{"compound": "NiTeO₄", "space_group": "P2₁/c, #14", "system": "neutral oxygen vacancy defect (Vac_O)", "method": "r2SCAN", "total magnetic moment change ΔM upon vacancy formation [Bohr magnetons]": 0.00}
{"compound": "GaPt₅Mn₂", "space_group": "Cmmm, #65", "system": "neutral manganese vacancy defect (Vac_Mn)", "method": "r2SCAN", "total magnetic moment change ΔM upon vacancy formation [Bohr magnetons]": -5.22}
{"compound": "Hf₂Ba₃O₇", "space_group": "I4/mmm, #139", "system": "neutral hafnium vacancy defect (Vac_Hf)", "method": "r2SCAN", "total magnetic moment change ΔM upon vacancy formation [Bohr magnetons]": 0.00}
{"compound": "BeZnGe₂N₄", "space_group": "Pc, #7", "system": "neutral nitrogen vacancy defect (Vac_N)", "method": "r2SCAN", "total magnetic moment change ΔM upon vacancy formation [Bohr magnetons]": 1}
{"compound": "GeAs₄Te₇", "space_group": "P3̄m1, #164", "system": "neutral tellurium vacancy defect (Vac_Te)", "method": "r2SCAN+D4", "total magnetic moment change ΔM upon vacancy formation [Bohr magnetons]": 0.00}
{"compound": "In₅PdCa", "space_group": "P4/mmm, #123", "system": "neutral indium vacancy defect (Vac_In)", "method": "PBEsol", "total magnetic moment change ΔM upon vacancy formation [Bohr magnetons]": 0.00}
{"compound": "Zn2SeS", "space_group": "R3m", "system": "neutral Se vacancy", "method": "HSE06", "total magnetic moment change ΔM upon vacancy formation [Bohr magnetons]": 0.00}
{"compound": "Sn₂Hf₅N₃", "space_group": "R3̄m, #166", "system": "neutral nitrogen vacancy defect (Vac_N)", "method": "r2SCAN", "total magnetic moment change ΔM upon vacancy formation [Bohr magnetons]": 0.00}
{"compound": "SnGa₄O₈", "space_group": "C2/m, #12", "system": "neutral oxygen vacancy defect (Vac_O)", "method": "HSE06", "total magnetic moment change ΔM upon vacancy formation [Bohr magnetons]": 0.00}
{"compound": "Rb₂TeSe₄", "space_group": "C2/m, #12", "system": "neutral selenium vacancy defect (Vac_Se)", "method": "r2SCAN+rVV10", "total magnetic moment change ΔM upon vacancy formation [Bohr magnetons]": 0.00}
{"compound": "Pt₂MnSc", "space_group": "I4/mmm, #139", "system": "neutral manganese vacancy defect (Vac_Mn)", "method": "r2SCAN", "total magnetic moment change ΔM upon vacancy formation [Bohr magnetons]": -4.99}
{"compound": "In₂Ag₂Se₃S", "space_group": "C2, #5", "system": "neutral silver vacancy defect (Vac_Ag)", "method": "r2SCAN+rVV10", "total magnetic moment change ΔM upon vacancy formation [Bohr magnetons]": 0.00}